[vdW-DF] Ba2CaNbSe6 (C2/m): electronic DOS in a window of about ±0.2 eV centered on the Fermi energy = 0.458 states/eV per atom
[HISS] CeFeSi2 (Cmcm) (remark: doubtful: the k-mesh, or the interpolation on it, may be too coarse): electronic DOS in a window of about ±0.2 eV centered on the Fermi energy = 0.579 states/eV per atom
[HSE06 hybrid DFT] NaCu2LaSb2 (P-3m1): electronic DOS in a window of about ±0.2 eV centered on the Fermi energy = 0.079 states/eV per atom
[MS1] Nb3Co2NiSi3 (P3m1): electronic DOS in a window of about ±0.2 eV centered on the Fermi energy = 0.339 states/eV per atom